Calculated properties

- free-standing ZrO2 slab (parent phase: polar orthorhombic Pca21, orientation: (101), cation layers: 8), polar axis c, at -3% biaxial strain, with 1 × (OH⁻ added on the positive face and H⁺ added on the negative face) per 35 Å² cell: PBEsol on r2SCAN+rVV10 geometries (remark: not checked against measurements) surface energy (mean of both faces, relative to the equally strained crystal and free H2O at 0 K) 1.03 J/m2, energy relative to the bulk monoclinic (P21/c) phase without strain and free H2O at 0 K 393.7 meV per cation, energy of the equally strained crystal that it was cut from relative to the bulk monoclinic (P21/c) phase without strain 113.3 meV per cation
- OH-terminated m-HfO2(-111) (terminal OH: 2.3 nm⁻², bridging OH: 2.3 nm⁻²), surface O atom (bonded to H, and to C of the adsorbate; 2.1 Å above the adsorbate-free surface's top heavy atom) beside reacted CO2 (turned into CHO3 (with OH from the slab, on Hf)), coverage 0.76 per nm²: r2SCAN+rVV10 (remark: other products may be lower) bond length O-H 0.97 Å, bond length O-C (to the adsorbate) 1.34 Å
- bare RuAl(110), surface Ru atom (bonded to 6 Al and 4 Ru, and to Br of the adsorbate; 0.1 Å above the adsorbate-free surface's top heavy atom; one of 5 alike) beside reacted TiBr4 (split into Br3Ti (on Al and Ru) and Br (on Ru)), coverage 1.00 per nm²: RPBE ΔSCF on r2SCAN+rVV10 geometries (remark: its lab check passed, but had no case like this; its calibration, in a metal, may not carry over; other products may be lower) core-level Ru 3d5/2 binding energy (from the Fermi level, calibrated to one measured line) 278.74 eV
- zinc blende Si0.5Ge0.5, interstitial oxygen atom (O_{i}), an ordered alloy, charge 0, Cs symmetry, local vibrational mode: the highest of 2, mainly a stretch of Si-O: DFT-r2SCAN isotope shift of the harmonic wavenumber (¹⁸O in place of ¹⁶O at the defect's O) -45.4 cm-1, isotope shift of the harmonic wavenumber (³⁰Si in place of ²⁸Si at a Si 1.61 Å from the defect's O) -7.1 cm-1
- Si(111) with top-site H termination (one H per top Si atom) and 2.6 F per nm² substituted for H, reaction H(surface) + 1/2 F2(g) → F(surface) + 1/2 H2(g), 1.15 nm² cell: rev-vdW-DF2//r2SCAN+rVV10 (remark: r2SCAN+rVV10 missed its lab check on metals) mean reaction energy (from zero up to this coverage) -3.69 eV
- amorphous GaZnO_x (Ga/Zn = 2/1), Zn atom (bonded to 4 O; 3.07 Å from the defect) at an O vacancy holding one H (charge +1; as H on metal; the missing O was bonded to 2 Ga and 1 Zn; nearest metals Ga at 1.8 Å, Zn at 2.0 Å, Ga at 2.5 Å, Zn at 3.1 Å and Ga at 3.3 Å): HSE06 on r2SCAN geometries (remark: such values missed their lab check; a learned potential made the glass; the sign means little, as η is near 1) quadrupole coupling C_Q of ⁶⁷Zn -36.3 MHz
- amorphous Si3N4 with 4.3 F and 4.3 NH per nm², reaction N-H* + MoCl5 → N-MoCl4* + HCl, 1.16 nm² cell: r2SCAN+rVV10 (remark: this method missed its lab check on barriers; its edge-sharing tetrahedra may be unusually reactive; one patch of a glass that a learned potential made; the slab has a lower form) activation barrier (from the adsorbed state) 0.93 eV, transition-state energy (relative to the separated reactants) -0.06 eV
- atomic Cl adsorbed on Si-terminated tetragonal MoSi2(112) precovered with 8.1 Cl per nm², 1.24 nm² cell: RPBE//rev-vdW-DF2 (remark: the same calculation in rev-vdW-DF2 missed its lab check on clean surfaces; the surface itself rearranges; the layer has a lower arrangement that the search missed; may include a further rebuilding of the surface) adsorption energy (negative if bound) -1.74 eV, change in adsorption energy from the clean surface (positive if weaker) 1.72 eV
- underdense amorphous InGaZnO4 of density 5.53 g/cm³, O atom (bonded to 1 In and 2 Ga at 1.85 to 2.19 Å), defect-free, quenched sample 1: LAK on r2SCAN geometries (remark: such values missed their lab check; a learned potential made the glass) quadrupole coupling C_Q of ¹⁷O 6.52 MHz
- the reaction Cu(CH3N(CH3)CH2CH(CH2)O)(dmap)* → Cu(dmap)* + CH3N(CH3)CH2CH(CH2)O* on Al-terminated θ-CuAl2(001), dmap: 1-dimethylamino-2-propoxide: r2SCAN+rVV10//rev-vdW-DF2 (remark: the same calculation in rev-vdW-DF2 missed its lab check; a bond is so stretched that an adsorbate may be little more than its pieces; the barrier may be too low, as DFT didn't follow the whole path) activation barrier from the adsorbed reactant 0.39 eV
- SiCl2(CH3)2* on Cu(111): detailed balance with unit sticking on rev-vdW-DF2 (remark: this method missed its lab check on binding energies) log10 of the desorption rate constant in s⁻¹ (200 °C) 12.1, log10 of the desorption rate constant in s⁻¹ (300 °C) 12.6, log10 of the desorption rate constant in s⁻¹ (400 °C) 13.0
- bare m-WO3(001) surface, ligand transfer O* + SOCl2 → O-SOCl* + Cl*, which hands Cl to a top W atom (originally bonded to 5 O), 1.08 nm² cell: HSE06-D3(BJ)//r2SCAN+rVV10 (remark: not checked against measurements; other bonds change too) reaction energy (from the separated reactants to the product) -0.20 eV